We ran MACE-MPA-0 (machine-learned potential) on K3Ta2NbO9 (P-3m1) and found that its bulk modulus is 170 GPa.

When CdBe6S7 (R3m) is calculated with r2SCAN+rVV10+SOC (remark: doubtful: it includes the strain energy of another functional's geometry), the energy of formation is -1.16 eV/atom.

We ran DFT (PBEsol) on Ba2SnPbO6 (C2/m) (remark: doubtful) and found that its static permittivity is 24.0.

We ran HSE06 hybrid DFT on ordered PbS0.75Te0.25 (Cmmm) and found that its energy of formation is -0.51 eV/atom.

When SrHfF6 (R-3m) is calculated with rev-vdW-DF2, the mean electron mass is 0.60 m_e.

We ran SCAN on Cu2AsTe (P-6m2) and found that its volume is 17.5 Å³/atom.

When Ta3Mo2 (R-3m) is calculated with HISS, the theoretical band gap is 0.00 eV.

When Sr2Au (Fm-3m) is calculated with DFT (PBEsol), the elastic constant C44 is 1.89 GPa and the Poisson's ratio (Hill average) is 0.391.

When CrCu3 (Pm-3m) is calculated with DFT (PBEsol) (remark: not the ground state), the volume is 12.3 Å³/atom.

We ran r2SCAN meta-GGA on Ti6Se5O (P-62m) and found that its energy of formation is -1.35 eV/atom.

We ran DFT (PBEsol) on ordered In0.2Al0.8Sb0.2As0.8 (Imm2) ((001) plane strained biaxially by +1%) (remark: doubtful) and found that its mean electronic relative permittivity is 11.12 and its long-wavelength refractive index (mean over directions) is 3.334.

We ran HSE06+BSE on InGaS2 (Pmn21) (-2.4% uniaxial strain along [010]) and found that its refractive index at 589 nm with excitons is 3.173.